Relaxed structures from a DFT study of interstitial N at the threading edge (a-type) dislocation in AlN (P63mc)

They can include metastable forms and reference structures, such as a clean host or a free molecule. Learned potentials proposed many of the starting structures, and made any amorphous part.

The defect in the perfect supercell (Al336N337, charge -2, net moment 1 μB), relaxed in r2SCAN:
673
Lattice="17.088 -18.8346 0 20.1949 18.8346 0 0 0 9.9566" pbc="T T T"
Al 17.259 -16.941 0.015
Al 30.915 1.859 0.025
Al 17.067 15.082 0.026
N 32.617 -0.899 1.849
N 35.714 -0.895 1.816
N 34.169 1.782 1.815
N 17.155 -17.001 1.901
N 15.545 -14.351 1.853
N 18.666 -14.327 1.878
N 21.766 -14.34 1.882
N 10.87 -11.656 1.878
N 13.981 -11.659 1.872
N 17.093 -11.656 1.876
N 23.311 -11.653 1.886
N 20.207 -11.647 1.883
N 9.319 -8.966 1.883
N 12.428 -8.968 1.881
N 15.535 -8.968 1.881
N 18.644 -8.966 1.884
N 21.754 -8.963 1.886
N 24.859 -8.966 1.888
N 7.767 -6.277 1.883
N 10.874 -6.278 1.884
N 13.981 -6.279 1.885
N 17.088 -6.278 1.886
N 20.196 -6.277 1.887
N 23.304 -6.276 1.888
N 26.409 -6.278 1.888
N 29.514 -6.284 1.888
N 6.214 -3.587 1.881
N 9.322 -3.589 1.884
N 12.428 -3.589 1.886
N 15.534 -3.59 1.888
N 18.64 -3.589 1.889
N 21.747 -3.588 1.889
N 24.854 -3.587 1.889
N 27.96 -3.588 1.886
N 31.07 -3.597 1.88
N 1.557 -0.886 1.853
N 4.666 -0.894 1.876
N 7.771 -0.898 1.883
N 10.877 -0.899 1.887
N 13.982 -0.9 1.889
N 17.087 -0.9 1.89
N 20.192 -0.899 1.89
N 23.297 -0.898 1.89
N 26.401 -0.895 1.888
N 29.507 -0.89 1.88
N 3.139 1.805 1.878
N 6.231 1.798 1.883
N 9.329 1.793 1.886
N 12.431 1.79 1.889
N 15.534 1.789 1.89
N 18.638 1.79 1.89
N 21.74 1.792 1.89
N 24.839 1.796 1.89
N 27.932 1.802 1.891
N 31.004 1.828 1.917
N 7.778 4.487 1.886
N 10.879 4.482 1.889
N 13.982 4.479 1.89
N 17.086 4.478 1.89
N 20.19 4.48 1.89
N 23.293 4.485 1.889
N 26.394 4.492 1.888
N 29.494 4.503 1.885
N 32.611 4.485 1.858
N 9.326 7.175 1.888
N 12.428 7.168 1.89
N 15.533 7.165 1.89
N 18.64 7.166 1.889
N 21.745 7.171 1.888
N 24.848 7.179 1.887
N 27.952 7.185 1.885
N 17.087 9.849 1.889
N 10.875 9.863 1.889
N 13.977 9.851 1.89
N 20.196 9.854 1.887
N 23.299 9.866 1.885
N 26.404 9.871 1.885
N 15.526 12.527 1.892
N 18.645 12.53 1.886
N 21.747 12.553 1.879
N 24.854 12.559 1.881
N 17.084 15.176 1.917
N 20.188 15.239 1.859
N 23.301 15.249 1.873
Al 13.98 -15.272 2.41
Al 31.083 -1.785 2.449
Al 34.17 -1.808 2.403
Al 32.606 0.901 2.402
Al 35.741 0.905 2.378
Al 20.172 17.054 2.411
Al 17.1 -15.229 2.472
Al 20.204 -15.241 2.468
Al 12.428 -12.57 2.457
Al 15.533 -12.57 2.454
Al 21.754 -12.552 2.473
Al 18.648 -12.547 2.47
Al 10.874 -9.87 2.47
Al 13.981 -9.875 2.467
Al 17.087 -9.87 2.469
Al 20.199 -9.861 2.474
Al 23.306 -9.862 2.476
Al 26.412 -9.864 2.478
Al 9.318 -7.176 2.473
Al 12.427 -7.18 2.473
Al 15.534 -7.18 2.473
Al 18.642 -7.177 2.475
Al 21.752 -7.172 2.477
Al 24.86 -7.171 2.478
Al 27.966 -7.172 2.478
Al 4.651 -4.479 2.467
Al 7.763 -4.484 2.472
Al 10.872 -4.487 2.474
Al 13.98 -4.489 2.476
Al 17.088 -4.488 2.477
Al 20.196 -4.485 2.478
Al 23.306 -4.482 2.478
Al 26.416 -4.48 2.477
Al 29.524 -4.479 2.472
Al 3.093 -1.787 2.454
Al 6.209 -1.793 2.469
Al 9.319 -1.796 2.474
Al 12.427 -1.798 2.477
Al 15.534 -1.798 2.478
Al 18.641 -1.797 2.479
Al 21.749 -1.795 2.479
Al 24.859 -1.792 2.478
Al 27.971 -1.788 2.472
Al 1.574 0.9 2.472
Al 4.67 0.898 2.47
Al 7.772 0.895 2.474
Al 10.876 0.894 2.477
Al 13.981 0.893 2.479
Al 17.087 0.893 2.48
Al 20.193 0.895 2.48
Al 23.297 0.896 2.48
Al 26.399 0.898 2.481
Al 29.497 0.9 2.491
Al 6.22 3.589 2.473
Al 9.324 3.586 2.477
Al 12.429 3.584 2.479
Al 15.535 3.584 2.48
Al 18.64 3.585 2.48
Al 21.746 3.586 2.479
Al 24.851 3.589 2.479
Al 27.955 3.592 2.477
Al 31.058 3.6 2.481
Al 7.771 6.28 2.476
Al 10.875 6.276 2.479
Al 13.981 6.275 2.48
Al 17.088 6.275 2.48
Al 20.194 6.276 2.479
Al 23.3 6.278 2.478
Al 26.405 6.282 2.476
Al 29.51 6.284 2.474
Al 12.427 8.965 2.48
Al 15.534 8.964 2.48
Al 18.642 8.965 2.478
Al 21.748 8.967 2.477
Al 24.852 8.973 2.475
Al 27.958 8.973 2.474
Al 13.978 11.651 2.482
Al 17.088 11.653 2.478
Al 20.196 11.654 2.475
Al 23.296 11.665 2.471
Al 26.403 11.664 2.473
Al 15.527 14.334 2.492
Al 18.645 14.336 2.482
Al 21.736 14.359 2.458
N 13.983 -15.225 4.308
N 34.176 -1.798 4.314
N 32.618 0.901 4.313
N 35.74 0.905 4.291
N 20.213 17.033 4.309
N 17.097 -15.23 4.364
N 20.206 -15.24 4.366
N 21.756 -12.55 4.373
N 12.426 -12.549 4.358
N 15.538 -12.548 4.356
N 18.65 -12.545 4.369
N 10.872 -9.862 4.37
N 13.981 -9.862 4.367
N 17.091 -9.861 4.369
N 20.2 -9.858 4.373
N 23.306 -9.862 4.376
N 26.411 -9.866 4.378
N 9.32 -7.173 4.373
N 12.427 -7.174 4.373
N 15.535 -7.174 4.373
N 18.643 -7.173 4.375
N 21.751 -7.171 4.377
N 24.857 -7.173 4.378
N 27.962 -7.177 4.378
N 4.662 -4.484 4.367
N 7.768 -4.484 4.372
N 10.875 -4.485 4.374
N 13.981 -4.486 4.376
N 17.088 -4.485 4.377
N 20.195 -4.484 4.378
N 23.302 -4.483 4.378
N 26.408 -4.484 4.377
N 29.514 -4.487 4.373
N 3.114 -1.793 4.356
N 6.218 -1.794 4.369
N 9.324 -1.795 4.374
N 12.429 -1.796 4.376
N 15.534 -1.796 4.378
N 18.64 -1.796 4.379
N 21.746 -1.794 4.379
N 24.852 -1.793 4.378
N 27.958 -1.793 4.373
N 31.065 -1.795 4.353
N 1.572 0.898 4.364
N 4.673 0.899 4.369
N 7.775 0.896 4.373
N 10.878 0.894 4.377
N 13.982 0.893 4.378
N 17.087 0.893 4.379
N 20.191 0.894 4.38
N 23.295 0.896 4.379
N 26.399 0.898 4.379
N 29.504 0.898 4.384
N 6.223 3.59 4.373
N 9.326 3.586 4.376
N 12.43 3.584 4.378
N 15.534 3.583 4.379
N 18.639 3.583 4.38
N 21.744 3.585 4.379
N 24.849 3.589 4.378
N 27.954 3.593 4.375
N 31.064 3.6 4.375
N 7.772 6.28 4.376
N 10.876 6.275 4.378
N 13.981 6.272 4.379
N 17.087 6.272 4.379
N 20.193 6.274 4.378
N 23.299 6.277 4.377
N 26.403 6.282 4.376
N 29.51 6.286 4.373
N 12.426 8.963 4.379
N 15.533 8.961 4.379
N 18.641 8.962 4.378
N 21.748 8.965 4.376
N 24.853 8.97 4.375
N 27.958 8.974 4.373
N 13.978 11.651 4.38
N 17.088 11.65 4.376
N 20.197 11.652 4.374
N 23.302 11.658 4.371
N 26.407 11.662 4.372
N 15.529 14.341 4.385
N 18.648 14.341 4.375
N 21.752 14.347 4.359
Al 17.074 -17.048 4.94
Al 15.529 -14.357 4.941
Al 1.544 -0.897 4.941
Al 32.639 -0.886 4.941
Al 35.733 -0.894 4.896
Al 34.179 1.798 4.895
Al 32.63 4.477 4.945
Al 20.191 15.26 4.946
Al 18.643 -14.349 4.957
Al 21.751 -14.348 4.961
Al 10.876 -11.665 4.957
Al 13.981 -11.667 4.95
Al 17.086 -11.664 4.955
Al 20.198 -11.657 4.961
Al 23.305 -11.657 4.964
Al 9.32 -8.971 4.962
Al 12.427 -8.974 4.959
Al 15.534 -8.974 4.959
Al 18.642 -8.97 4.962
Al 21.752 -8.966 4.965
Al 24.859 -8.966 4.967
Al 7.764 -6.278 4.962
Al 10.873 -6.281 4.963
Al 13.98 -6.283 4.963
Al 17.088 -6.282 4.964
Al 20.196 -6.279 4.966
Al 23.306 -6.276 4.967
Al 26.414 -6.274 4.967
Al 29.521 -6.272 4.967
Al 6.209 -3.586 4.959
Al 9.318 -3.589 4.963
Al 12.426 -3.591 4.965
Al 15.534 -3.591 4.966
Al 18.642 -3.59 4.967
Al 21.751 -3.588 4.968
Al 24.861 -3.585 4.967
Al 27.971 -3.582 4.965
Al 31.077 -3.576 4.965
Al 4.655 -0.896 4.955
Al 7.765 -0.898 4.962
Al 10.873 -0.9 4.965
Al 13.981 -0.901 4.967
Al 17.088 -0.9 4.968
Al 20.196 -0.899 4.968
Al 23.305 -0.897 4.968
Al 26.416 -0.896 4.967
Al 29.529 -0.895 4.964
Al 3.108 1.795 4.957
Al 6.217 1.794 4.961
Al 9.323 1.792 4.965
Al 12.429 1.791 4.967
Al 15.534 1.791 4.968
Al 18.641 1.791 4.969
Al 21.747 1.793 4.969
Al 24.855 1.794 4.968
Al 27.966 1.795 4.971
Al 31.093 1.784 4.968
Al 7.77 4.485 4.965
Al 10.876 4.483 4.967
Al 13.982 4.482 4.968
Al 17.088 4.482 4.969
Al 20.194 4.483 4.969
Al 23.301 4.484 4.968
Al 26.409 4.485 4.966
Al 29.518 4.482 4.965
Al 9.323 7.177 4.967
Al 12.429 7.174 4.968
Al 15.535 7.174 4.969
Al 18.641 7.174 4.968
Al 21.747 7.175 4.967
Al 24.853 7.177 4.965
Al 27.961 7.176 4.963
Al 10.877 9.869 4.968
Al 13.982 9.865 4.969
Al 17.088 9.867 4.968
Al 20.194 9.867 4.965
Al 23.299 9.869 4.963
Al 26.406 9.868 4.963
Al 15.537 12.56 4.971
Al 18.64 12.562 4.967
Al 21.744 12.563 4.958
Al 24.85 12.56 4.96
Al 17.09 15.274 4.969
Al 23.294 15.252 4.951
N 35.796 -0.923 6.749
N 34.185 1.868 6.748
N 17.091 -17.038 6.829
N 15.546 -14.332 6.84
N 1.573 -0.894 6.841
N 32.607 -0.904 6.824
N 32.616 4.501 6.844
N 20.204 15.235 6.844
N 18.658 -14.339 6.851
N 21.762 -14.342 6.86
N 10.87 -11.653 6.857
N 13.982 -11.654 6.851
N 17.093 -11.652 6.855
N 20.205 -11.65 6.859
N 23.31 -11.654 6.864
N 9.319 -8.966 6.861
N 12.427 -8.967 6.859
N 15.535 -8.966 6.859
N 18.644 -8.965 6.862
N 21.754 -8.964 6.864
N 24.859 -8.966 6.866
N 7.767 -6.277 6.862
N 10.874 -6.278 6.863
N 13.981 -6.278 6.863
N 17.088 -6.278 6.864
N 20.196 -6.277 6.866
N 23.304 -6.276 6.866
N 26.41 -6.278 6.866
N 29.515 -6.281 6.866
N 6.216 -3.588 6.859
N 9.322 -3.589 6.863
N 12.428 -3.589 6.865
N 15.534 -3.589 6.866
N 18.641 -3.589 6.867
N 21.748 -3.588 6.867
N 24.854 -3.587 6.867
N 27.961 -3.588 6.864
N 31.066 -3.592 6.861
N 4.669 -0.896 6.855
N 7.772 -0.898 6.861
N 10.877 -0.899 6.865
N 13.982 -0.9 6.867
N 17.087 -0.9 6.868
N 20.192 -0.899 6.868
N 23.298 -0.898 6.868
N 26.404 -0.896 6.866
N 29.509 -0.895 6.861
N 3.124 1.803 6.851
N 6.227 1.797 6.859
N 9.328 1.793 6.864
N 12.431 1.791 6.867
N 15.534 1.79 6.868
N 18.639 1.79 6.868
N 21.742 1.792 6.868
N 24.846 1.795 6.866
N 27.953 1.8 6.864
N 31.089 1.788 6.857
N 7.776 4.487 6.864
N 10.878 4.482 6.866
N 13.982 4.479 6.868
N 17.087 4.479 6.868
N 20.191 4.481 6.868
N 23.295 4.484 6.867
N 26.399 4.489 6.865
N 29.506 4.491 6.86
N 9.325 7.176 6.866
N 12.429 7.17 6.867
N 15.534 7.168 6.868
N 18.64 7.168 6.867
N 21.745 7.172 6.866
N 24.85 7.178 6.865
N 27.955 7.181 6.862
N 10.875 9.864 6.867
N 13.98 9.857 6.867
N 17.087 9.855 6.867
N 20.194 9.858 6.864
N 23.3 9.865 6.863
N 26.405 9.869 6.862
N 15.535 12.547 6.865
N 18.64 12.546 6.861
N 21.75 12.552 6.858
N 24.855 12.557 6.86
N 23.305 15.247 6.852
N 17.092 15.269 6.858
Al 17.089 -15.261 7.431
Al 13.984 -15.25 7.413
Al 20.199 -15.244 7.445
Al 12.427 -12.563 7.443
Al 15.537 -12.562 7.442
Al 18.645 -12.555 7.443
Al 10.873 -9.869 7.449
Al 13.981 -9.873 7.447
Al 17.089 -9.868 7.449
Al 4.654 -4.48 7.447
Al 3.102 -1.788 7.442
Al 6.211 -1.793 7.448
Al 31.087 -1.782 7.446
Al 1.541 0.906 7.432
Al 4.663 0.899 7.443
Al 31.075 3.567 7.442
Al 29.515 6.276 7.448
Al 20.192 11.662 7.449
Al 18.626 14.367 7.443
Al 21.741 14.355 7.444
Al 20.193 17.047 7.414
Al 21.753 -12.553 7.45
Al 20.198 -9.863 7.451
Al 23.306 -9.862 7.454
Al 26.412 -9.864 7.456
Al 9.318 -7.176 7.451
Al 12.427 -7.179 7.451
Al 15.534 -7.179 7.452
Al 18.642 -7.176 7.453
Al 21.752 -7.172 7.455
Al 24.86 -7.171 7.456
Al 27.967 -7.171 7.456
Al 7.763 -4.484 7.451
Al 10.872 -4.487 7.453
Al 13.98 -4.489 7.454
Al 17.088 -4.488 7.455
Al 20.197 -4.485 7.456
Al 23.306 -4.482 7.456
Al 26.416 -4.479 7.456
Al 29.526 -4.478 7.456
Al 9.319 -1.796 7.453
Al 12.427 -1.797 7.455
Al 15.534 -1.798 7.456
Al 18.642 -1.796 7.457
Al 21.75 -1.794 7.457
Al 24.86 -1.792 7.457
Al 27.973 -1.787 7.456
Al 7.77 0.896 7.451
Al 10.876 0.894 7.455
Al 13.981 0.893 7.457
Al 17.088 0.894 7.458
Al 20.194 0.895 7.458
Al 23.301 0.897 7.457
Al 26.411 0.899 7.454
Al 29.541 0.905 7.452
Al 35.671 0.865 7.488
Al 6.218 3.589 7.45
Al 9.323 3.586 7.454
Al 12.429 3.585 7.457
Al 15.535 3.584 7.458
Al 18.641 3.585 7.458
Al 21.747 3.586 7.457
Al 24.854 3.588 7.456
Al 27.963 3.588 7.454
Al 7.771 6.28 7.454
Al 10.876 6.277 7.456
Al 13.981 6.276 7.457
Al 17.088 6.276 7.457
Al 20.194 6.277 7.456
Al 23.3 6.278 7.455
Al 26.407 6.28 7.453
Al 12.429 8.968 7.456
Al 15.535 8.967 7.457
Al 18.641 8.968 7.455
Al 21.747 8.969 7.453
Al 24.852 8.971 7.453
Al 27.959 8.97 7.451
Al 13.984 11.661 7.455
Al 17.087 11.661 7.455
Al 23.297 11.663 7.45
Al 26.404 11.662 7.451
Al 15.554 14.369 7.452
Al 34.209 -1.679 7.557
Al 32.737 0.871 7.556
N 34.336 0.094 8.689
N 13.974 -15.276 9.312
N 17.151 -15.176 9.331
N 20.225 -15.229 9.348
N 12.425 -12.559 9.342
N 15.536 -12.559 9.34
N 18.663 -12.521 9.342
N 10.873 -9.862 9.349
N 13.981 -9.866 9.347
N 17.089 -9.861 9.348
N 4.658 -4.481 9.347
N 3.104 -1.789 9.34
N 6.217 -1.794 9.348
N 31.058 -1.799 9.34
N 1.646 0.917 9.331
N 4.701 0.898 9.342
N 29.416 0.908 9.348
N 31.015 3.637 9.342
N 29.498 6.304 9.347
N 20.207 11.633 9.348
N 23.301 11.66 9.35
N 15.494 14.259 9.349
N 18.656 14.28 9.343
N 21.743 14.351 9.343
N 20.165 17.051 9.312
N 21.761 -12.544 9.351
N 20.203 -9.851 9.351
N 23.307 -9.859 9.354
N 26.41 -9.867 9.356
N 9.32 -7.173 9.351
N 12.427 -7.175 9.351
N 15.534 -7.175 9.352
N 18.642 -7.172 9.353
N 21.751 -7.169 9.354
N 24.856 -7.173 9.356
N 27.959 -7.18 9.356
N 7.767 -4.484 9.351
N 10.875 -4.485 9.353
N 13.981 -4.486 9.354
N 17.087 -4.485 9.355
N 20.194 -4.484 9.356
N 23.301 -4.483 9.356
N 26.407 -4.485 9.355
N 29.51 -4.492 9.355
N 34.106 -2.076 9.437
N 9.324 -1.796 9.352
N 12.429 -1.797 9.355
N 15.534 -1.797 9.356
N 18.639 -1.796 9.357
N 21.744 -1.795 9.357
N 24.848 -1.795 9.356
N 27.953 -1.794 9.355
N 7.784 0.895 9.35
N 10.881 0.893 9.354
N 13.983 0.892 9.356
N 17.086 0.892 9.357
N 20.188 0.893 9.357
N 23.285 0.895 9.356
N 26.368 0.897 9.353
N 32.343 0.979 9.437
N 36.009 1.059 9.423
N 6.231 3.592 9.351
N 9.328 3.585 9.354
N 12.43 3.582 9.356
N 15.534 3.582 9.357
N 18.639 3.582 9.357
N 21.741 3.585 9.357
N 24.841 3.59 9.356
N 27.935 3.602 9.356
N 7.774 6.281 9.354
N 10.875 6.272 9.356
N 13.98 6.269 9.357
N 17.087 6.269 9.357
N 20.193 6.272 9.356
N 23.297 6.277 9.355
N 26.398 6.288 9.354
N 12.421 8.954 9.356
N 15.531 8.953 9.357
N 18.643 8.955 9.355
N 21.751 8.96 9.353
N 24.852 8.973 9.353
N 27.955 8.98 9.351
N 13.961 11.624 9.353
N 17.086 11.629 9.357
N 26.406 11.665 9.351
Al 35.6 -0.845 9.828
Al 34.156 1.658 9.827
Al 15.533 -14.39 9.906
Al 18.675 -14.309 9.933
Al 21.765 -14.341 9.939
Al 10.875 -11.667 9.934
Al 13.98 -11.676 9.928
Al 17.086 -11.667 9.931
Al 23.309 -11.654 9.943
Al 20.207 -11.644 9.939
Al 9.32 -8.97 9.939
Al 12.428 -8.976 9.937
Al 15.533 -8.976 9.937
Al 18.641 -8.97 9.94
Al 21.754 -8.962 9.943
Al 24.86 -8.965 9.945
Al 7.764 -6.278 9.94
Al 10.873 -6.282 9.941
Al 13.98 -6.283 9.941
Al 17.087 -6.282 9.942
Al 20.196 -6.279 9.944
Al 23.306 -6.275 9.945
Al 26.413 -6.274 9.945
Al 29.519 -6.277 9.943
Al 6.207 -3.586 9.937
Al 9.318 -3.59 9.941
Al 12.426 -3.592 9.943
Al 15.534 -3.592 9.944
Al 18.641 -3.59 9.945
Al 21.75 -3.588 9.946
Al 24.86 -3.585 9.945
Al 27.971 -3.582 9.941
Al 31.088 -3.582 9.931
Al 1.518 -0.877 9.906
Al 4.652 -0.895 9.931
Al 7.765 -0.899 9.939
Al 10.874 -0.9 9.943
Al 13.981 -0.901 9.945
Al 17.087 -0.901 9.946
Al 20.194 -0.899 9.946
Al 23.302 -0.898 9.946
Al 26.41 -0.895 9.943
Al 29.529 -0.882 9.93
Al 32.679 -0.864 9.88
Al 3.158 1.803 9.933
Al 6.232 1.795 9.939
Al 9.327 1.792 9.943
Al 12.43 1.79 9.945
Al 15.534 1.79 9.947
Al 18.639 1.791 9.947
Al 21.742 1.792 9.947
Al 24.837 1.795 9.946
Al 27.912 1.801 9.945
Al 32.619 4.449 9.912
Al 7.775 4.487 9.943
Al 10.877 4.482 9.945
Al 13.982 4.48 9.947
Al 17.087 4.48 9.947
Al 20.192 4.482 9.947
Al 23.296 4.485 9.946
Al 26.395 4.493 9.945
Al 29.491 4.513 9.939
Al 9.325 7.176 9.945
Al 12.427 7.169 9.947
Al 15.534 7.168 9.947
Al 18.641 7.169 9.946
Al 21.747 7.173 9.945
Al 24.85 7.18 9.944
Al 27.953 7.186 9.941
Al 13.975 9.849 9.947
Al 10.876 9.867 9.945
Al 17.088 9.851 9.946
Al 20.198 9.855 9.943
Al 23.298 9.87 9.941
Al 26.404 9.872 9.941
Al 15.515 12.51 9.946
Al 18.652 12.522 9.941
Al 21.741 12.564 9.935
Al 24.849 12.563 9.938
Al 20.161 15.264 9.913
Al 23.287 15.256 9.929
